First-principles data

[ωB97M-V//ωB97X-D3(BJ)] intermediate of the gas-phase ligand exchange Cu(Me-amd) + Al(CH3)3 → Cu(CH3) + Al(Me-amd)(CH3)2, singlet, with both the old and the new bonds; Me-amd: N,N'-dimethylacetamidinate (remark: not checked against measurements): enthalpy relative to the separated reactants at 298 K = -243.7 kJ/mol
[DD-PBE0] O_i defect in amorphous In-Ga-Zn oxide, cation ratio In:Ga:Zn = 5:1:6, at a site where it rests at charge 0 as a peroxide ion, with O bonded to Ga at 1.88 Å, In at 2.37 Å, and O bonded to Zn at 2.01 Å, Zn at 2.12 Å, In at 2.36 Å (remark: a learned potential made the glass; not checked against measurements, and a related check on crystals missed; a single hole may be bound too weakly; one site in one model; includes a lasting rearrangement of the glass): transition level ε(0/-1) measured down from the CBM = 1.38 eV, transition level ε(-1/-2) measured down from the CBM = 1.12 eV, transition level ε(0/-1) measured from the VBM = 1.53 eV, transition level ε(-1/-2) measured from the VBM = 1.79 eV
[LAK ΔSCF on r2SCAN geometries] a-InGaZnO (In:Ga:Zn = 4:2:3), O atom (neighbours In at 2.09 Å (which has 5 O), In at 2.12 Å (5 O), In at 2.20 Å (6 O); H at 2.30 Å; 2.3 Å from the defect) at interstitial H (charge -1; as H on metal; nearest metals Zn at 1.6 Å, In at 1.9 Å, In at 2.4 Å, In at 3.1 Å and In at 3.2 Å) (remark: not checked against measurements; a learned potential made the glass; usually not the lowest form at this charge; includes a lasting rearrangement of the glass; without the cell's charged background, about 0.2 eV higher per unit of positive charge): O 1s core-level shift (CLS) from the mean O binding energy in the pristine film = -0.85 eV
[r2SCAN with semicore states] a-InGaO (In:Ga = 2:1), In atom (bonded to 6 O at 2.06 to 2.57 Å), defect-free quenched configuration #1 (remark: such values missed their lab check, which had only other elements; a learned potential made the glass): nuclear quadrupole interaction constant C_Q(¹¹⁵In) = 257 MHz
[optB86b-vdW] monolayer HfS2 supported by a polar CuInP2S6 monolayer, HfS2(√3×√3)/polar layer(1×1), interlayer twist 30°, polar layer strained to commensurability, its Cu-free face at the interface, its dipole away from the interface (remark: not checked against measurements): interlayer BE = 20.37 meV/Å², interlayer spacing d (between the facing atomic planes) = 3.040 Å, ΔV (vacuum above minus vacuum below) = -0.461 V
[r2SCAN + Landauer transport] Si-terminated fluorite NiSi2(111) / 4 atomic planes of bcc Ta(110) / Si-terminated fluorite NiSi2(111) junction, stack listed bottom to top, 5:8:5 surface unit cells, maximum strain 1.2%, twist between close-packed rows of successive crystals 25° then 25°, leads aligned (remark: this method missed its lab check on sharp joins of pure metals; an idealized interface): specific resistance (resistance × area) = 3.92 fΩ m², electron reflection coefficient R (mean) = 69.4 %, Landauer conductance per unit area = 0.1770 ×10¹⁵ S/m²
[r2SCAN + transition-state theory with r2SCAN vibrations] Al5W (P6322, #182), 0.2 atomic percent excess tungsten (remark: this method missed its lab check on diffusion in compounds; a lower path may exist): local Arrhenius slope −k_B ∂ln D/∂(1/T) at 300 °C for net-transport, non-tracer D of W within the basal plane = 2.89 eV, log10 D of W (D in cm²/s, net transport, not tracer) at 100 °C, perpendicular to the c axis = -42.6, log10 D of W (D in cm²/s, net transport, not tracer) at 300 °C, perpendicular to the c axis = -29.0, log10 D of W (D in cm²/s, net transport, not tracer) at 400 °C, perpendicular to the c axis = -25.2, D_0 of W for net transport (not tracer), ⟂ c = 0.0003 cm²/s, activation volume for W diffusion perpendicular to the c axis, net transport rather than tracer = 0.91 atomic volumes
[ωB97X-D3(BJ)] gaseous AlMe2(OtBu)⁻, doublet, anion of: (tert-butoxo)dimethylaluminium (remark: the ion is at best metastable): min. Al-C distance (centre to ligand) = 2.000 Å, largest Al–C separation between centre and ligand = 2.011 Å, Al-O internuclear distance = 1.775 Å, C–Al–C interatomic angle = 111 °, smallest angle between Al–C and Al–O bonds at the same Al atom = 106 °, largest C–Al–O bond angle = 112 °
[r²SCAN] a-InGaZnO (In:Ga:Zn = 1:3:6), Zn atom (bonded to 3 O; to 4 O without the defect; 1.72 Å from the defect) at an O vacancy (charge 0; the missing O was bonded to 1 In, 1 Ga and 2 Zn; nearest metals Ga at 1.7 Å, Zn at 1.7 Å, Zn at 1.9 Å, In at 2.8 Å and Ga at 3.5 Å) (remark: not checked against measurements; a learned potential made the glass; with the core hole its sign may differ): Zn 1s binding energy shift in the initial-state approximation, relative to the Zn mean in the pristine film = 0.97 eV, defect-induced initial-state shift in the Zn 1s binding energy of the same atom = 0.75 eV
[scalar-relativistic MP2] free pair of neutral selenium and yttrium atoms, lowest-energy electronic solution found, vs. two non-interacting atoms (remark: not checked against measurements): pair interaction energy at an interatomic distance of 0.4 Å = 3950.0 eV, pair interaction energy at an interatomic distance of 0.45 Å = 2838.1 eV, pair interaction energy at an interatomic distance of 0.6 Å = 1134.8 eV, pair interaction energy at an interatomic distance of 0.7 Å = 646.3 eV, pair interaction energy at an interatomic distance of 0.8 Å = 396.6 eV, pair interaction energy at an interatomic distance of 0.9 Å = 256.1 eV
[harmonic transition-state theory on RPBE//rev-vdW-DF2] splitting of CH3CHC(CH)CHCHCH* into CHCHCHCCH* and CH3CH* on the CoSi2(111) surface with silicon as the outermost layer: log₁₀ of the forward rate constant k_f (s⁻¹) at 200 °C = 3.5, log₁₀ of the forward rate constant k_f (s⁻¹) at 300 °C = 5.2, log₁₀ of the forward rate constant k_f (s⁻¹) at 400 °C = 6.5, log₁₀(k_−1/s⁻¹), reverse step, per site with θ = 1 for each reacting adsorbate, T = 300 °C = 3.3
[GGA-PBEsol] polar orthorhombic (Pca21) HfO2 with Ba on 3.12% of the cation sites and compensating vacancies on 1.56% of the O sites, (001) film at -3% biaxial strain, one quasi-random Hf31BaO63 cell, single domain, axis 1 the long one and 3 along the polarization as counted from fluorite (remark: not checked against measurements): stiffness matrix element C11 = 455 GPa, stiffness matrix element C22 = 364 GPa, stiffness matrix element C33 = 403 GPa, stiffness matrix element C23 = 148 GPa, stiffness matrix element C13 = 146 GPa, stiffness matrix element C12 = 204 GPa
[r2SCAN + transition-state theory] oxygen vacancy point defect in non-crystalline InGaZnO4, sample-averaged (remark: a learned potential made the glass; not checked against measurements): log10 of the defect diffusion coefficient in cm²/s for charge state +2 at 100 °C = -19.1, log10 of the defect diffusion coefficient in cm²/s for charge state +2 at 200 °C = -15.4, log10 of the defect diffusion coefficient in cm²/s for charge state +2 at 300 °C = -12.9, log10 of the defect diffusion coefficient in cm²/s for charge state +2 at 400 °C = -11.3
[ωB97M-V//ωB97X-D3(BJ)] gas-phase reaction SeOBr2⁻ → SeOBr⁻ + Br (remark: not checked against measurements; a ground state's spin is unsure): dissociation energy D_0 = 2.24 eV
[optB88-vdW//rev-vdW-DF2] reaction CH3C(O)NCH* + O* → CH3C(O)NC* + OH* on the Cu(111) surface (remark: not checked against measurements): ΔE of reaction with adsorbates at infinite separation = -0.51 eV
[harmonic transition-state theory on optB88-vdW//rev-vdW-DF2] surface reaction SiBrCl3_ads → SiCl3_ads + Br_ads on C54-type TiSi2(131) terminated by both Si and Ti atoms (axis convention a < b < c) (remark: the same calculation in rev-vdW-DF2 missed its lab check on barriers; no saddle was found on the path): log₁₀ of the forward rate constant k_f (s⁻¹) at 200 °C = 12.8, log₁₀ of the forward rate constant k_f (s⁻¹) at 300 °C = 12.9, log₁₀ of the forward rate constant k_f (s⁻¹) at 400 °C = 13.0, log₁₀(k_−1/s⁻¹), reverse step, per site with θ = 1 for each reacting adsorbate, T = 300 °C = -8.9, reactive sticking coefficient at 300 °C (log10) = 0.0